Calculated properties

gaseous In(dmp), name: (3-dimethylaminopropyl)indium by binary-encounter-Bethe (BEB) theory on G0W0 levels//ωB97X-D3(BJ) (remark: not checked against measurements) → 8 eV total electron ionisation (EI) cross-section 0.620 Å², 10 eV total electron ionisation (EI) cross-section 1.56 Å², 12 eV total electron ionisation (EI) cross-section 2.64 Å², 15 eV total electron ionisation (EI) cross-section 5.01 Å², 20 eV total electron ionisation (EI) cross-section 9.58 Å², 30 eV total electron ionisation (EI) cross-section 16.2 Å²
magnesium-doped 4H-SiC (P6_3mc) containing 3.0×10²¹ cm⁻³ of substitutional Mg_C (6.25% of that sublattice), periodic array of neutral dopants, site beside 4 Si (quasi-cubic), at the undoped r2SCAN lattice, site symmetry 1, no spin-orbit coupling by LAK on r2SCAN geometries (remark: not checked against measurements; the structure may be peculiar to so small a cell; another form is close in energy, and other methods may prefer it) → energy shift upon doping of the lowest component of the split valence band maximum -0.219 eV, spectral weight w of the lowest-lying state split from the VB edge 39 %, change in energy with doping of the next-to-lowest level arising from valence band edge splitting -0.166 eV, spectral weight of the second-lowest VBM-derived level 32 %
H<sub>3</sub>O⁺-assisted cleavage of the Si–N bond of Si(NHSiH<sub>3</sub>)<sub>2</sub>F-NHSiH<sub>3</sub> (a Si3N4 model cluster) by H<sub>3</sub>PO<sub>4</sub> in water, microsolvated by 3 additional H2O, c(preassociated etchant) = 1 mol/L, associative path by ωB97M-V/SMD//B3LYP-D4 (remark: this method missed its lab check; ωB97M-V's Si-N barriers are far below those from measured etch rates) → gas-phase ΔE<sub>el</sub> part of the activation Gibbs energy at 25 °C -58.5 kJ mol⁻¹, continuum solvation contribution to the Gibbs energy of activation at 25 °C 10.9 kJ mol⁻¹, zero-point component ΔE<sub>ZPE</sub> of the Gibbs activation energy at 25 °C 18.3 kJ mol⁻¹, thermal contribution to the activation enthalpy (excluding zero-point energy) at 25 °C -0.4 kJ mol⁻¹
zinc-blende InP, Pt<sub>In</sub>, charge +1, spin 1, about Cs symmetry, nucleus: P with 1 Pt at 2.35 Å and 3 In at 2.59 to 2.63 Å, 2.35 Å from the atom with the most spin, mean of 2 alike by PBEsol on HSE06 geometries (remark: the ground state is unsure; the isotropic part lacks core polarization; in a test radical the isotropic part was over 25% off the all-electron value) → isotropic ³¹P hyperfine coupling constant 72.3 MHz, axial hyperfine parameter b of phosphorus-31 (with A∥ = a + 2b) 19.7 MHz
α-Al<sub>2</sub>O<sub>3</sub>, Y<sub>Al</sub>–C<sub>O</sub> center, charge -1, spin 1/2, about C1 symmetry, nucleus: Al with 5 O at 1.85 to 2.04 Å and 1 C at 1.91 Å, 1.91 Å from the atom with the most spin by DD-PBE0 on HSE06 geometries (remark: the isotropic part lacks core polarization) → ²⁷Al Fermi contact coupling A<sub>iso</sub> -38.9 MHz, ²⁷Al anisotropic hyperfine constant b (A∥ = a + 2b) 2.64 MHz
α-cristobalite SiO<sub>2</sub>(101) slab with 4.9 single Si–OH groups per square nanometer of surface, reaction Ta-O-H* + InMe3 → Ta-O-InMe2* + CH4 (next cycle's ligand exchange; following O-H* + TaCl5 → O-TaCl4* + HCl and then O-TaCl4* + H2O → O-TaCl3(OH)* + HCl and then O-TaCl3(OH)* + H2O → O-TaCl2(OH)2* + HCl and then O-TaCl2(OH)2* + H2O → O-TaCl(OH)3* + HCl and then O-TaCl(OH)3* + H2O → O-Ta(OH)4* + HCl; the grafted Ta is bonded to one O and one OH of the surface), periodic cell with a 1.63 nm² cross section by HSE06-D3(BJ)//r2SCAN+rVV10 (remark: not checked against measurements) → E(pre-reaction complex) − E(surface) − E(gas-phase reactant) -1.01 eV, E<sub>rxn</sub> (non-interacting reactants to non-interacting products) -2.03 eV, relative energy of the adsorbed product state before desorption (separated reactants = 0) -2.15 eV, gaseous product desorption energy 0.11 eV
amorphous GeSe, reaction Ge-Ge + NH3 → Ge-NH2 + H-Ge of one molecule with one Ge-Ge bond, at one 2.5 Å bond picked for a low transition state, with the attacked Ge bonded to 4 Ge, and the leaving Ge to 3 Se and 1 Ge at angles of 92°, 93° and 148° to the bond, with the molecule beside it, before it reacts by r2SCAN+rVV10 (remark: a learned potential made the glass) → distance between the attacked and leaving Ge atoms 2.56 angstrom, distance between the attacked Ge and the N of the molecule 2.12 angstrom, N(molecule)–H(transferred) distance 1.03 angstrom, distance between the leaving Ge and the transferred H 3.07 angstrom
rupture of the Si–Ge linkage of Si(GeH<sub>3</sub>)(OH)<sub>2</sub>-GeH<sub>3</sub> (a molecular model of SiGe) on attack by HF together with HCl in water, microsolvated by 3 additional H2O, c(preassociated etchant) = 1 mol/L, associative path by LC-ωPBE-D3(BJ)/SMD//B3LYP-D4 (remark: this method missed its lab check) → Gibbs free energy difference ΔG at 25 °C of transition state 1 (Si-F formation accompanied by H transfer) with respect to the sum of the isolated reactants 51.5 kJ mol⁻¹, ΔG of the first intermediate (adduct) vs. separated reactants at 25 °C 23.6 kJ mol⁻¹, Gibbs free energy change from the separated reactants to the second intermediate, an adduct, at 25 °C 69.2 kJ mol⁻¹, G(TS3, Si-Ge breaking) − ΣG(isolated reactants) at 25 °C 97.1 kJ mol⁻¹, free-energy change for forming the third intermediate (cleaved bond, new group at the reaction centre) from the separated reactants at 25 °C 80.9 kJ mol⁻¹
bare β-Ga2O3(010), etch step *OH + *OH → *O + H2O(g) (H2O forming from OH and a neighbouring OH; once the site has reacted with 2 HF), 1.37 nm² cell by rev-vdW-DF2//r2SCAN+rVV10 (remark: not checked against measurements; the initial surface may have a lower form; the surface is metastable, as it has a lower form) → reaction energy for infinitely separated products 2.60 eV
bare tetragonal SrTiO3(001), SrO-ended, ordered monolayer of the phosphonic acid C12H27O3P (R-PO(OH)2 → RPO3H* + H*, R = dodecyl, H* on a surface anion), packing density 3.3 molecules/nm², 1 per supercell by rev-vdW-DF2 (remark: this kind of calculation missed its lab check; such changes were mostly too negative; protons moved, so the layer isn't quite the equation's product; includes a rearrangement of the surface) → change in work function after coating, taken as the vacuum-level step with band bending neglected 1.53 eV
NiSi<sub>2</sub> (No. 225), Ru<sub>Ni</sub> by optB86b-vdW on r2SCAN geometries (remark: not checked against measurements) → heat of solution of ruthenium (references: bulk Ru and bulk Ni) -0.39 eV
amorphous GaZnO_x (Ga/Zn = 2/1), Zn atom (bonded to 4 O; 3.48 Å from the defect) at an O vacancy holding one H (charge -1; as H on metal; the missing O was bonded to 3 Ga; nearest metals Ga at 1.2 Å, Ga at 1.8 Å, Ga at 2.8 Å, Ga at 2.9 Å and Zn at 3.5 Å) by r²SCAN (remark: such values missed their lab check; a learned potential made the glass; metals trap two of the electrons) → ⁶⁷Zn quadrupole coupling constant (C_Q) 24.0 MHz, electric field gradient asymmetry parameter 0.80